Computed values

MnFe2PtNi2 (space group P4mm, no. 99) was studied in HISS (remark: not the ground state; doubtful: the cells may be in different spin or electronic states, so their differences needn't come from the stated change), where its density of states within about 0.2 eV of the Fermi level equals 0.236 states/eV per atom, its spin polarisation near the Fermi level equals -9.16 % and its largest spin moment on one atom equals 4.129 μB.
Within HSE, KRh2P2(100) (space group I4/mmm, no. 139) (film 3.9 angstroms in thickness) is found to have a density of states within about 0.2 eV of the Fermi level of 0.547 states/eV per atom.
Within r²SCAN+SOC, Ta3W(0001) (space group R-3m, no. 166) (film 5.6 angstroms in thickness) is found to have a density of states within about 0.2 eV of the Fermi level of 1.016 states/eV per atom.
Within r²SCAN+SOC, La8Zn (space group I4/mmm) is found to have a density of states within about 0.2 eV of the Fermi level of 1.390 states/eV per atom.
Within r²SCAN, Ca2Ag (space group I4/mcm) is found to have a density of states within about 0.2 eV of the Fermi level of 0.718 states/eV per atom.
Within r²SCAN+SOC, TiRuP(10-10) (space group P-62m, no. 189) (film 21.5 angstroms in thickness) is found to have a density of states within about 0.2 eV of the Fermi level of 0.673 states/eV per atom.
A sheet of Zr3VTe8 (space group R-3m, no. 166) (2 monolayers) was studied in rVV10, where its density of states within about 0.2 eV of the Fermi level equals 0.520 states/eV per atom, its spin polarisation near the Fermi level equals 61.89 % and its largest spin moment on one atom equals 1.665 μB.
Hf2Ga2Al (space group Fdd2) was studied in GGA-PBEsol, where its density of states within about 0.2 eV of the Fermi level equals 0.512 states/eV per atom, its shear modulus (Hill average) equals 76.90 GPa, its Young's modulus (Hill average) equals 192.4 GPa, its Poisson's ratio (Hill average) equals 0.251, its longitudinal speed of sound in a polycrystal equals 4.786 km/s and its transverse speed of sound in a polycrystal equals 2.759 km/s.
Within r²SCAN+rVV10, the (100) surface of MnRh2Sb (space group I4/mmm) (6.1 Å film) is found to have a density of states within about 0.2 eV of the Fermi level of 0.609 states/eV per atom, a spin polarisation near the Fermi level of 10.30 % and a largest spin moment on one atom of 4.404 μB.
Within r²SCAN+D3(BJ)-ATM+SOC, the (001) surface of In2Al (space group C2/c) (6.7 Å film) is found to have a density of states within about 0.2 eV of the Fermi level of 0.388 states/eV per atom.
Within PBEsol+SOC, a (0001) film of RhPd (t_film ≈ 9 Å, surface ∥ parent {0001}_hex, Ni replacing the outermost Pd) is found to have a density of states within about 0.2 eV of the Fermi level of 2.144 states/eV per atom, a largest spin moment on one atom of 0.625 μB and a largest orbital moment on one atom, in size of 0.066 μB.
Within r²SCAN+SOC, Au6Ag2In(010) (space group C2/m, no. 12) (film 8.3 angstroms in thickness) (remark: doubtful) is found to have a density of states within about 0.2 eV of the Fermi level of 0.330 states/eV per atom.
Within HISS, a (101) film of SrNi4Sn2 (ca. 8 Å thick, outermost nickel exchanged for copper) is found to have a density of states within about 0.2 eV of the Fermi level of 0.378 states/eV per atom.
ScHfIrCo (space group F-43m, no. 216) was studied in r²SCAN, where its density of states within about 0.2 eV of the Fermi level equals 0.314 states/eV per atom, its mean Fermi velocity equals 5.117 10⁵ m/s, its spin polarisation near the Fermi level equals 67.53 % and its largest spin moment on one atom equals 1.487 μB.
Within GGA-PBEsol, the (001) surface of Ti2V2C3 (space group C2/m) (14.8 Å film) (remark: doubtful: the cells may be in different spin or electronic states, so their differences needn't come from the stated change) is found to have a density of states within about 0.2 eV of the Fermi level of 0.478 states/eV per atom.
VMoSi(10-10) (space group P-62m, no. 189) (film 5.7 angstroms in thickness) was studied in LDA, where its density of states within about 0.2 eV of the Fermi level equals 0.904 states/eV per atom.
Within r²SCAN, HfZr2N (space group Immm, no. 71) is found to have a density of states within about 0.2 eV of the Fermi level of 0.476 states/eV per atom and a mean Fermi velocity of 4.067 10⁵ m/s.
Within HSE, TaCrAlC (space group P-6m2, no. 187) is found to have a density of states within about 0.2 eV of the Fermi level of 0.302 states/eV per atom, a spin polarisation near the Fermi level of 45.35 % and a largest spin moment on one atom of 2.254 μB.
LaIrAl3(100) (space group I4mm, no. 107) (film 8.6 angstroms in thickness) was studied in HSE (remark: doubtful), where its density of states within about 0.2 eV of the Fermi level equals 0.491 states/eV per atom.
The (0001) surface plane of Pd (palladium) (space group R-3m, no. 166) (film 4.5 angstroms in thickness) was studied in GGA-PBEsol, where its density of states within about 0.2 eV of the Fermi level equals 2.307 states/eV per atom.
Within r²SCAN+D3(BJ)+SOC, Sc6IrAg5(010) (space group Cmmm, no. 65) (film 21.4 angstroms in thickness) is found to have a density of states within about 0.2 eV of the Fermi level of 0.731 states/eV per atom.
Within vdW-DF-C09, a sheet of Mo2ReS5Te (space group Cm, no. 8) (2 monolayers) is found to have a density of states within about 0.2 eV of the Fermi level of 0.419 states/eV per atom.
Within HSE, Sc3RhCo2 (space group P4/mmm, no. 123) (remark: doubtful) is found to have a density of states within about 0.2 eV of the Fermi level of 0.290 states/eV per atom.
Within HISS, the (110) surface of Sc5RhPd4 (space group P4/mmm) (9.2 Å film) (remark: doubtful: the average over energy may be far from the value at the Fermi level itself, and can even change the other way) is found to have a density of states within about 0.2 eV of the Fermi level of 0.424 states/eV per atom.
Within BLYP, the (010) surface of Ba2SrAg (space group Pnma) (16.6 Å film) is found to have a density of states within about 0.2 eV of the Fermi level of 0.998 states/eV per atom.
Within PBEsol+SOC, a (0001) film of NbAu4 (film thickness ~12 Å, {111}-oriented with respect to the parent cubic axes, Ag in place of the outermost Au) is found to have a density of states within about 0.2 eV of the Fermi level of 0.507 states/eV per atom.
Within LDA, MgZn2Al2(100) (space group I4/mmm, no. 139) (film 11.6 angstroms in thickness) (remark: doubtful) is found to have a density of states within about 0.2 eV of the Fermi level of 0.411 states/eV per atom.
IrAg2CuAl4 (space group P3m1, no. 156) was studied in r²SCAN-L, where its density of states within about 0.2 eV of the Fermi level equals 0.237 states/eV per atom.
Within HISS, a (110) film of Ti2NbRu3 (film thickness ~9 Å, {110}-oriented with respect to the parent cubic axes, Co in place of the outermost Ru) is found to have a density of states within about 0.2 eV of the Fermi level of 0.408 states/eV per atom.
PdAuNiSn2(11-20) (space group P3m1, no. 156) (film 8.7 angstroms in thickness) was studied in GGA-PBEsol (remark: doubtful), where its density of states within about 0.2 eV of the Fermi level equals 0.521 states/eV per atom.
Within BLYP, the (11-20) surface of Nb4NiInC2 (space group P-6m2) (4.7 Å film) (remark: doubtful) is found to have a density of states within about 0.2 eV of the Fermi level of 0.582 states/eV per atom.
Within r²SCAN+SOC, Ta3W2Mo(100) (space group P2/m, no. 10) (film 8.4 angstroms in thickness) is found to have a density of states within about 0.2 eV of the Fermi level of 0.884 states/eV per atom.